1. Cd4S3Te (space group C2/m): r²SCAN ΔEf -0.60 eV atom⁻¹